Calculated properties

| Crystal | Space group | System | lab value | Functional | Result |
|---|---|---|---|---|---|
| ordered Mg₀.₅Cd₀.₅GeP₁.₅As₀.₅ | P1, #1 | ε = +4.5% along [010], all other strain components zero | - | GGA-PBEsol | lowest optical phonon at the zone centre (negative if imaginary) 69.78 cm⁻¹ |
| MoTa₄ | R3̄m, #166 | uniaxially strained by +1.5% along [112̄0] | - | HSE | volume 17.6 Å³/atom |
| AlIn₅P₄Sb₂ | P3m1, #156 | uniaxially strained by +0.75% along [11̄00] | - | r²SCAN | energy relative to the unstrained cell 0.201 meV/atom; uniaxial stress, positive in tension 0.455 GPa |
| WTa₅CN₅ | P3m1, #156 | - | - | r2SCAN+SOC | density of states within about 0.4 eV of the Fermi level 0.220 states/eV per atom |
| BaScF5 | P4/mmm | - | - | r²SCAN | theoretical band gap 5.73 eV |
| Ru₂LaSiAs | I4mm, #107 | (001) plane strained biaxially by -0.5% | - | HISS | theoretical band gap 0.00 eV |
| CaBa4Se3S2 | Cm | on the lattice of CaPb4Se3S2 | - | r²SCAN | static permittivity 12.1 |
| chalcostibite CuSbS2 | Pnma | - | smallest direct gap 1.6 eV (300 K, optical absorption) | HSE | theoretical smallest direct gap 1.701 eV |
| ordered NaAlS₁.₅Te₀.₅ | C2, #5 | - | - | DFT-LDA | theoretical smallest direct gap 3.046 eV |
| PbTl₂I₄ | C2/m, #12 | - | - | HSE | theoretical smallest direct gap 2.673 eV |
| Sn5GeSi3C | Cm | -4.5% biaxial strain in the (001) plane, other dimensions held | - | r²SCAN | lowest optical phonon at the zone centre (negative if imaginary) 45.17 cm⁻¹ |
| SrPtAuZn | R3m | - | - | MACE-MPA-0 (machine-learned potential) | lowest optical phonon at the zone centre (negative if imaginary) 74.42 cm⁻¹ |
| Pb₄SrSeS₄ | Imm2, #44 | - | - | r²SCAN | mean distance from S to its 6 nearest neighbours 3.008 Å |
| RuTaCN | Amm2 | - | - | PET-OMat-S (machine-learned potential) | volume 10.6 Å³/atom |
| ordered HgS₀.₂₅Te₀.₇₅ | P3m1, #156 | - | - | r²SCAN | density 7.633 g/cm³; mean distance to the nearest neighbour 2.741 Å; lattice constant a 4.536 Å; lattice constant c 14.86 Å; mean distance from the Hg site to its 4 nearest neighbours 2.784 Å |
| CdZnAu₂La | F222, #22 | - | - | MACE-MPA-0 (machine-learned potential) | highest zone-centre vibration of the computed cell 152.4 cm⁻¹; energy of mixing from LaAu2Zn2 and LaAu2Cd2 in the I4/mmm structure 19.49 meV/atom |